{"compound": "hydroxylated α-cristobalite SiO2(101) (single silanols, 4.9 OH/nm²)", "system": "Hf atom (in C6H20Hf2N3O3; bonded to 2 O and 3 N) of the adsorbed product of the step Hf-O-H* + Hf(NMe2)4 → Hf-O-Hf(NMe2)3* + HNMe2 (earlier: HfCl4 binds at O-H and loses Cl as HCl, then H2O replaces the grafted group's Cl with OH, releasing HCl (three times)), surface coverage 0.61 nm⁻²", "method": "r2SCAN on r2SCAN+rVV10 geometries", "remark": "the product may have lower forms", "Q_Bader of Hf (ground state) [e]": 2.42, "atoms-in-molecules (AIM) charge on Hf with the core vacancy present and its charge counted [e]": 2.44, "ΔN_Bader of the adsorbate (core-hole state minus ground state, overestimates charge transfer)": 0.11}
{"compound": "monoclinic HfO2", "system": "complex of an oxygen monovacancy and a sulfur-for-oxygen substitution, net charge 0, at the O lattice position having 3 Hf atoms 2.04 to 2.14 Å away", "method": "r2SCAN meta-GGA", "Hf Bader charge (one atom, 2.0 Å from the defect center) [e]": 2.29, "Hf Bader charge (one atom, 2.1 Å from the defect center) [e]": 2.14, "net Bader charge of one oxygen atom located 2.5 Å from the center of the defect, for the lower-valued of 2 kinds of site there [e]": -1.37, "Bader charge of one O atom 2.5 Å from the defect center (higher value of the 2 types at that distance) [e]": -1.31, "Hf Bader charge (one atom, 2.6 Å from the defect center) [e]": 2.30, "O Bader charge (one atom, 2.7 Å from the defect center) [e]": -1.30}
{"compound": "β-Si3N4(0001) surface with 6.0 NH2 and 6.0 NH groups per nm²", "system": "Hf atom (bonded to 4 Br, and to N of the surface) of intact adsorbed HfBr4, surface coverage 0.67 nm⁻²", "method": "r2SCAN on r2SCAN+rVV10 geometries", "Q_Bader of Hf (ground state) [e]": 2.27}
{"compound": "monoclinic HfO4Zr", "space_group": "Pc", "system": "complex of a silicon-for-hafnium substitution and a fluorine-for-oxygen substitution, polar orthorhombic polymorph, (001) planes occupied alternately by hafnium and zirconium, defect of net charge +1 at the oxygen position 2.04 to 2.13 Å from 2 Hf and 2.17 Å from 1 Zr", "method": "r2SCAN meta-GGA", "Hf Bader charge (one atom, 3.2 Å from the defect center) [e]": 2.68, "O Bader charge (one atom, 3.3 Å from the defect center) [e]": -1.31, "Zr Bader charge (one atom, 3.3 Å from the defect center) [e]": 2.69, "O Bader charge (one atom, 3.4 Å from the defect center) [e]": -1.34, "Zr Bader charge (one atom, 3.6 Å from the defect center) [e]": 2.66, "O Bader charge (one atom, 3.9 Å from the defect center) [e]": -1.34}
{"compound": "orthorhombic Hf0.5Zr0.5O2 capacitor with W(001) electrodes and 6.0 excess oxygen atoms per nm²", "system": "Hf atom (bonded to 6 O at 2.01 to 2.15 Å; 3.1 Å into the orthorhombic Hf0.5Zr0.5O2 from the electrode's outer plane that the polarization points away from) in a stack", "method": "r2SCAN meta-GGA", "remark": "one small model of the interface; the stack has a lower, rebuilt form", "topological (Bader) charge of Hf in the ground state [e]": 2.70, "number of electrons gained by the core-ionized atom in bands within ~1 eV of E_F": 0.33}